Simulation summary

HgF2 in P63mc by r2SCAN+rVV10 -> total magnetic moment per atom 0.00 μB/atom
Li$_{2}$LaSiN$_{3}$ in C2/m by r2SCAN -> total magnetic moment per atom 0.00 μB/atom
bismuth hafnium tantalum oxide BiHfTaO$_{6}$ in P312 by r2SCAN -> total magnetic moment per atom 0.00 μB/atom
actinium zinc oxide Ac$_{2}$ZnO$_{4}$ in Pnma by HSE06 -> total magnetic moment per atom 0.00 μB/atom
HfWNi$_{6}$ intermetallic in P6$_{3}$/mmc by r2SCAN -> total magnetic moment per atom 0.00 μB/atom
strontium copper tantalum oxide Sr$_{2}$Cu$_{3}$TaO$_{6}$ in P6$_{3}$/mcm by r2SCAN -> total magnetic moment per atom 0.00 μB/atom
Co$_{2}$Ir$_{3}$Zn$_{3}$ intermetallic in P$\bar{6}$m2 by r2SCAN -> total magnetic moment per atom 0.69 μB/atom
nickel hydride Ni$_{8}$H$_{7}$ in Fm$\bar{3}$m by r2SCAN -> total magnetic moment per atom 0.00 μB/atom
SrCa$_{2}$CuZn$_{2}$Si$_{3}$ in Cmcm by LDA -> total magnetic moment per atom 0.00 μB/atom
iron carbide FeC$_{3}$ in Immm by r2SCAN (remark: the magnetic order is undecided) -> total magnetic moment per atom 0.67 μB/atom
calcium yttrium germanide Ca$_{5}$YGe$_{3}$ in Cccm by r2SCAN -> total magnetic moment per atom 0.00 μB/atom
palladium platinum boride Pd$_{2}$PtB in C2/c by r2SCAN -> total magnetic moment per atom 0.00 μB/atom
Sr2PbBi2Si3O12 in P21/m by r2SCAN -> total magnetic moment per atom 0.00 μB/atom
titanium niobium oxide TiNbO$_{4}$ in P2$_{1}$ by r2SCAN -> total magnetic moment per atom 0.17 μB/atom
Ca$_{3}$TeSe$_{2}$ in Pmmn by r2SCAN+rVV10 -> total magnetic moment per atom 0.00 μB/atom
BaYZnFeO$_{5}$ in P4mm by HSE06 -> total magnetic moment per atom 0.00 μB/atom